{"formula": "2H-tungsten diselenide", "sg": "#194", "case": "nearest-neighbor N_Se–H_i pair", "xc": "r²SCAN", "pairing energy for N_Se^-1 + H_i^+1 -> (N_Se-H_i)^0 (positive means attraction) [eV]": 2.08}
{"formula": "hexagonal Ti6Si2B", "sg": "#189", "case": "dilute Rh impurity", "xc": "r²SCAN", "remark": "it replaces Si; with a chemical potential of -2.23 eV for the replaced atom", "solution energy E_sol (elemental solute reference) [eV]": -0.75}
{"formula": "cubic CaCu3Co4O12", "sg": "#204", "case": "neutral point defect V_O, O-rich chemical potentials", "xc": "r2SCAN+U", "formation energy [eV]": 1.76}
{"formula": "rhombohedral LaH2I", "sg": "#166", "xc": "HSE06", "calculated single-layer band gap [eV]": 3.04}
{"formula": "WMoSe4", "sg": "P-6m2", "case": "W vacancy, in the growth that favours it most", "xc": "r2SCAN+rVV10 with HSE06 band edges", "formation energy at the VBM for charge state 0 [eV]": 3.38, "formation energy at the VBM for charge state -1 [eV]": 3.96, "formation energy at the VBM for charge state -2 [eV]": 4.98, "formation energy at the VBM for charge state -3 [eV]": 6.63}
{"formula": "rutile germanium dioxide", "sg": "#136", "case": "diffusion of O-site C via O vacancies, charge state 0, unpaired electrons: 2", "xc": "r²SCAN", "remark": "In HSE06 the form with 0 unpaired electrons is 0.08 eV lower, and its own barrier is 2.84 eV", "3D migration energy barrier Em [eV]": 2.81, "maximum E_saddle among steps that move the dopant [eV]": 2.58}
{"formula": "tetragonal Cu2GaAlTe4", "sg": "#121", "case": "(1 0 3) surface, top layer a half layer of Cu, then Te and Ga, from the bulk band edges", "xc": "r2SCAN+rVV10", "electron affinity (EA) [eV]": 4.16}
{"formula": "Pb2HCl5", "sg": "Cmcm", "xc": "r2SCAN+rVV10", "calculated minimum vertical gap between the valence and conduction bands [eV]": 3.59, "calculated E_gap with SO coupling [eV]": 2.85}
{"formula": "orthorhombic Zn2BeO3", "sg": "#44", "case": "point defect N_O, defect at 4d (0, 0.15, 0.21), synthesis conditions under which it forms most readily", "xc": "r2SCAN with HSE06 band edges", "formation energy at the VBM for charge state +3 [eV]": 1.93, "formation energy at the VBM for charge state +2 [eV]": 1.55, "formation energy at the VBM for charge state 0 [eV]": 2.55, "formation energy at the VBM for charge state -1 [eV]": 4.61}
{"formula": "AgNTe2", "sg": "Cmmm", "case": "(001) surface, ending in N over Te", "xc": "r2SCAN+rVV10", "WF [eV]": 5.08}
{"formula": "monoclinic Ta2PdS6", "sg": "#12", "case": "point defect Ta_i, growth conditions giving the lowest defect formation energy", "xc": "r2SCAN+rVV10 with HSE06 band edges", "remark": "further charges may be stable", "formation energy at the VBM for charge state +5 [eV]": 1.46, "formation energy at the VBM for charge state +4 [eV]": 1.33, "formation energy at the VBM for charge state +3 [eV]": 1.39, "formation energy at the VBM for charge state +2 [eV]": 1.58}
{"formula": "alpha-quartz SiO2", "sg": "P3221", "case": "Mg on Si's site next to interstitial Na", "xc": "HSE06", "remark": "the host may rearrange around Mg_Si–Na_i(+1)", "ε(+1/0) − Ev [eV]": 1.78, "Ec − ε(+1/0) [eV]": 6.00}
{"formula": "wolframite-type magnesium tungstate", "case": "point defect Al_Mg, growth conditions giving the lowest defect formation energy", "xc": "r2SCAN with HSE06 band edges", "remark": "further charges may be stable", "formation energy at the VBM for charge state +1 [eV]": -3.04, "formation energy at the VBM for charge state 0 [eV]": 0.94}
{"formula": "monoclinic InTaOBr2Cl2", "sg": "#5", "xc": "r2SCAN+rVV10", "calculated SOC-corrected minimum direct gap [eV]": 1.83}
{"formula": "Ti5NbBi2", "sg": "P-4m2", "case": "(001) surface, ending in Ti over Bi", "xc": "r²SCAN", "WF [eV]": 3.04}
{"formula": "α-ZnP2", "sg": "P43212", "case": "Si on P's site, site 8b at 0.18 0.7 0.44", "xc": "r2SCAN with HSE06 band edges", "remark": "further charges may be stable", "ε(0/-1) − Ev [eV]": 0.81, "Ec − ε(0/-1) [eV]": 1.34}
{"formula": "triclinic RbZn2(HPO4)(PO4)", "sg": "#2", "case": "point defect V_Rb", "xc": "r2SCAN with HSE06 band edges", "remark": "further charges may be stable", "no. of unpaired electrons for defect charge 0": 1, "no. of unpaired electrons for defect charge -1": 0.00}
{"formula": "K2NaTlO3", "sg": "P21/c", "case": "(001) surface, ending in 2 O over NaTl", "xc": "r²SCAN", "outward shift δz of outer O atoms with respect to mid-slab [angstrom]": -0.94}
{"formula": "monoclinic Zn3TeSe2", "sg": "#9", "case": "point defect V_Te, growth conditions giving the lowest defect formation energy", "xc": "r2SCAN+rVV10 with HSE06 band edges", "formation energy for EF in the middle of the band gap [eV]": 2.38}
{"formula": "hexagonal boron nitride", "sg": "#194", "case": "Cr hopping between interstitial positions, charge state 0", "xc": "r²SCAN", "remark": "At the highest saddle the closed shell isn't the lowest electronic state; If the spin changes on the way, to 4 unpaired electrons, the barrier in r2SCAN could be as low as 0.35 eV; If the spin changes on the way, to 4 unpaired electrons, the barrier in HSE06 could be as low as 0.19 eV; If the spin changes on the way, to 2 unpaired electrons, the barrier in r2SCAN in the smaller cell could be as low as 1.31 eV", "energy barrier for migration within the (0 0 1) plane [eV]": 2.17}
{"formula": "zinc-blende ZnTe", "sg": "#216", "case": "Sb hopping between interstitial positions, charge state -1", "xc": "HSE06", "remark": "The final single points moved r2SCAN's barrier by +0.14 eV, so it depends on the k-points, or on which electronic state a run finds", "3D migration energy barrier Em [eV]": 0.52}
{"formula": "monoclinic Ti3Ni4P4", "sg": "#6", "case": "(1 0 -1) surface, top layer P, then Ti", "xc": "r²SCAN", "WF [eV]": 4.49}
{"formula": "hexagonal yttrium fluoride (YF3)", "sg": "#176", "case": "point defect O_F", "xc": "r2SCAN with HSE06 band edges", "ε(+2/+1) − Ev [eV]": 1.31, "Ec − ε(+2/+1) [eV]": 9.12, "ε(+1/0) − Ev [eV]": 1.75, "Ec − ε(+1/0) [eV]": 8.68, "ε(0/-1) − Ev [eV]": 4.18, "Ec − ε(0/-1) [eV]": 6.25}
{"formula": "sinoite (disilicon dinitride oxide)", "case": "nearest-neighbor N_O–V_O pair", "xc": "HSE06", "pairing energy for EF at the VBM (positive means attraction) [eV]": -0.23, "pairing energy for EF at midgap (positive means attraction) [eV]": 0.04, "pairing energy for EF at the CBM (positive means attraction) [eV]": -0.80, "pairing energy for neutral pair from neutral constituents (positive means attraction) [eV]": 0.01}